DFT results

Within DFT-LDA, ordered Si0.5Ge0.5 [R-3m] (ε_biax = +3% in the (10-10) plane) is found to have a softest optical mode frequency at q = 0 (negative if unstable) of 87.32 cm⁻¹.